Calculated properties

compound  space group  observed  method  result
CsTl2AlF6  R-3m, No. 166  -  r2SCAN shifted to the HSE06 gap  refractive index at long wavelengths 1.63; electronic permittivity 2.66; refractive index at 589 nm 1.66; birefringence at long wavelengths 0.006; birefringence at 589 nm 0.005; Abbe number 37
Ra2PbF6  Immm, No. 71  -  r2SCAN shifted to the HSE06 gap+SOC  refractive index at long wavelengths 1.63; electronic permittivity 2.65; refractive index at 589 nm 1.65; birefringence at long wavelengths 0.002; birefringence at 589 nm 0.002; Abbe number 49
CoFeSe2  P-4m2, No. 115  -  r2SCAN+rVV10 shifted to the HSE06 gap  refractive index at long wavelengths 3.18; electronic permittivity 10.1; refractive index at 589 nm 4.43; birefringence at long wavelengths 0.953; birefringence at 589 nm 1.905; onset of direct absorption at 1 per μm 1.89 eV
PbFe2I8  C2/m, No. 12  -  r2SCAN+U+rVV10 shifted to the HSE06 gap  refractive index at long wavelengths 2.28; electronic permittivity 5.22; refractive index at 589 nm 2.81; birefringence at long wavelengths 0.188; birefringence at 589 nm 0.594; onset of direct absorption at 1 per μm 2.11 eV
CsNiPdF5  Imma, No. 74  -  r2SCAN+U shifted to the HSE06 gap  refractive index at long wavelengths 1.64; electronic permittivity 2.69; refractive index at 589 nm 1.66; birefringence at long wavelengths 0.048; birefringence at 589 nm 0.056; Abbe number 34
NaBeAs  P63/mmc  -  r2SCAN shifted to the HSE06 gap  refractive index at long wavelengths 2.67; electronic permittivity 7.14; refractive index at 589 nm 3.11; birefringence at long wavelengths 0.307; birefringence at 589 nm 0.381; onset of direct absorption at 1 per μm 2.57 eV
Rb3K2PuO6  C2/m, No. 12  -  r2SCAN shifted to the HSE06 gap  refractive index at long wavelengths 1.87; electronic permittivity 3.50; refractive index at 589 nm 1.94; birefringence at long wavelengths 0.020; birefringence at 589 nm 0.024; Abbe number 14
β-lanthanum scandium borate  -  LaSc3(BO3)4 (phase not stated): refractive index = 1.8272 (single crystal, at 1000 nm, along y)  r2SCAN shifted to the HSE06 gap  refractive index at long wavelengths 1.82; electronic permittivity 3.30; refractive index at 589 nm 1.84; birefringence at long wavelengths 0.028; birefringence at 589 nm 0.029; Abbe number 49
defect chalcopyrite mercury gallium selenide  I-4, No. 82  -  r2SCAN+rVV10 shifted to the HSE06 gap  refractive index at long wavelengths 2.72; electronic permittivity 7.42; refractive index at 589 nm 3.09; birefringence at long wavelengths 0.045; birefringence at 589 nm 0.035; onset of direct absorption at 1 per μm 1.94 eV
hexagonal sodium bismuthide  P6_3/mmc, No. 194  -  r2SCAN+rVV10 shifted to the HSE06 gap  refractive index at long wavelengths 3.25; electronic permittivity 10.5; refractive index at 589 nm 4.12; birefringence at long wavelengths 0.168; birefringence at 589 nm 0.683; onset of direct absorption at 1 per μm 0.43 eV
Cs2LiGeBr5  Cmc2_1, No. 36  -  r2SCAN+rVV10 shifted to the HSE06 gap  refractive index at long wavelengths 1.89; electronic permittivity 3.59; refractive index at 589 nm 1.96; birefringence at long wavelengths 0.059; birefringence at 589 nm 0.070; Abbe number 18
CsReF6  R-3, No. 148  -  r2SCAN shifted to the HSE06 gap  refractive index at long wavelengths 1.57; electronic permittivity 2.47; refractive index at 589 nm 1.29; birefringence at long wavelengths 0.048; birefringence at 589 nm 0.369; onset of direct absorption at 1 per μm 2.01 eV
BaNb8O14  Pbam, No. 55  -  r2SCAN shifted to the HSE06 gap  refractive index at long wavelengths 3.22; electronic permittivity 10.3; refractive index at 589 nm 3.23; birefringence at long wavelengths 0.415; birefringence at 589 nm 0.430; onset of direct absorption at 1 per μm 0.90 eV
CsMnRhCl6  P312  -  r2SCAN+U+rVV10 shifted to the HSE06 gap  refractive index at long wavelengths 1.81; electronic permittivity 3.27; refractive index at 589 nm 1.86; birefringence at long wavelengths 0.025; birefringence at 589 nm 0.036; Abbe number 19
chkalovite Na2BeSi2O6  -  refractive index = 1.549 (chkalovite, at 589 nm, single listed index), size of the birefringence = 0.005 (chkalovite, single crystal)  r2SCAN shifted to the HSE06 gap  refractive index at long wavelengths 1.53; electronic permittivity 2.36; refractive index at 589 nm 1.54; birefringence at long wavelengths 0.003; birefringence at 589 nm 0.003; Abbe number 79
CrI2·2H2O  C2/m  -  r2SCAN+U+rVV10 shifted to the HSE06 gap  refractive index at long wavelengths 1.90; electronic permittivity 3.61; refractive index at 589 nm 1.98; birefringence at long wavelengths 0.168; birefringence at 589 nm 0.218; onset of direct absorption at 1 per μm 2.66 eV